Calculated properties

Calculations on V_O near the SiO₂/relaxed Si₀.₅Ge₀.₅(001) interface (site with bonds to 2 Si in the amorphous SiO₂ layer, 3.1 Å from interface 1, E_F at the top of the Si₀.₅Ge₀.₅ valence band, with respect to O₂ molecules) with HSE06 (remark: one site in one model; not checked against measurements) yield a defect formation energy in charge state +1 of 8.18 eV and a defect formation energy in charge state 0 of 5.57 eV.

With HSE06, we obtain for a near-interface V_Si at SiO₂/4H-SiC(1-100) (0.2 Å into the 4H-SiC from interface 2, at a site bonded to 3 C + 1 O, Fermi level at the VBM of 4H-SiC, against Si) (remark: one site in one model; the defect moves or rebonds away from this site; not checked against measurements) a defect formation energy in charge state +2 of 5.23 eV, a defect formation energy in charge state +1 of 6.31 eV and a defect formation energy in charge state 0 of 8.05 eV.

With r2SCAN+rVV10//rev-vdW-DF2, we obtain for CH₂CHCH₂_ad on the CoAl(110) facet terminated by both Al and Co and already bearing AlCl at a surface density of 6.6 nm⁻² (cell cross-section 0.91 nm^2) (remark: the same calculation in rev-vdW-DF2 missed its lab check on clean surfaces; an adsorbed state may be short-lived; the slab's lower magnetic state isn't used) a formation energy ΔE_f with respect to gaseous CH₄ and H₂ of 3.75 eV and an E_ads − E_ads(clean surface), positive if weaker of 1.61 eV.

Calculations on H on hfac-precovered Ru(0001) (1.3 hfac nm⁻²) (1.59 nm² cell, hfac: hexafluoroacetylacetonate) with RPBE//rev-vdW-DF2 (remark: the same calculation in rev-vdW-DF2 missed its lab check on clean surfaces) yield a formation energy E_f with respect to gaseous H₂ of -0.46 eV.

With optB88-vdW//rev-vdW-DF2, we obtain for PH₂ adsorbed on Al/Cu-terminated η2-CuAl(001) (axes b < c < a) (remark: the same calculation in rev-vdW-DF2 missed its lab check) a formation energy ΔE_f with respect to gaseous PH₃ and H₂ of -1.31 eV.

With HISS, we obtain for interstitially incorporated H close to where an amorphous HfO₂ film meets a single layer of WS₂ (0.4 Å into the monolayer WS2 from interface 1, bonded to 1 O at charge +1, bonded to 1 Hf at charge -1, Fermi level at the VBM of monolayer WS2, against H2 molecules) (remark: one site in one model; not checked against measurements) a defect formation energy in charge state +1 of -2.26 eV and a defect formation energy in charge state 0 of 1.98 eV.

With r2SCAN+rVV10//rev-vdW-DF2, we obtain for CH₃O on F/Mo(321) at an F precoverage of 10.8 atoms/nm² (cell cross-section 1.11 nm^2) (remark: the same calculation in rev-vdW-DF2 missed its lab check on clean surfaces) a ΔE_form with CH₄, H₂O and H₂ gases as the energy reference of -0.14 eV and an E_ads − E_ads(clean surface), positive if weaker of 0.75 eV.

With HISS, we obtain for germanium substituting for silicon near the interface of amorphous SiO₂ on amorphous InGaZnO₄ (5.7 Å into the amorphous SiO2 from interface 2, at a site bonded to 4 O, Fermi level at the VBM of amorphous InGaZnO4, against Ge and Si) (remark: one site in one model; not checked against measurements) a defect formation energy in charge state 0 of 4.06 eV.

With r²SCAN, we obtain for H interstitial near the Al₂O₃–Si(001) interface (0.8 Å into the Si from interface 1, the upper (001) face of Si against Al2O3, bonded to 1 O at charge +1, bonded to 1 Si at charge -1, Fermi level at the VBM of Si, against H2 molecules) (remark: one site in one model; its rebonding leaves an atom further out short of a bond; not checked against measurements) a defect formation energy in charge state -1 of 1.93 eV.

With HSE06, we obtain for an interstitial O2 molecule in amorphous Ga-Zn oxide (Ga:Zn = 5:1) (at a site beside a void where it rests at charge 0 as a triplet O2 molecule, with O bonded to no metal, and O bonded to no metal, Fermi level at the conduction band minimum, against O2 gas) (remark: a learned potential made the glass; not checked against measurements, and a related check on crystals missed; without dispersion; one site in one model) a formation energy in charge state 0 of 1.34 eV, a formation energy in charge state -1 of 0.52 eV and a formation energy in charge state -2 of -0.59 eV.

Calculations on H_i near the interfaces of the HfO₂/SiO₂/Si(001) stack (1.3 Å into the amorphous SiO2 from interface 1, the upper (001) face of Si against SiO2, bonded to 1 Si at charge +1, bonded to 1 Si at charge -1, Fermi level at the VBM of Si, against H2 molecules) with r²SCAN (remark: one site in one model; its rebonding leaves an atom further out short of a bond; not checked against measurements) yield a defect formation energy in charge state 0 of 1.05 eV.

Calculations on an H interstitial near the HfO₂/GaAs(110) interface (5.4 Å into the amorphous HfO2 from interface 1, the upper (110) face of GaAs against HfO2, bonded to 1 O at charge +1, bonded to 2 Hf at charge -1, Fermi level at the VBM of GaAs, against H2 molecules) with HISS (remark: one site in one model; the H stays a proton, with its electrons on the stack's own atoms; not checked against measurements) yield a defect formation energy in charge state 0 of 2.10 eV.